DFT results

Q: What does LDA give for triclinic C<sub>10</sub>H<sub>8</sub>BrNO<sub>2</sub>S in P-1 (remark: doubtful: it includes the strain energy of another functional's geometry)?
A: The enthalpy of formation is -0.11 eV/atom.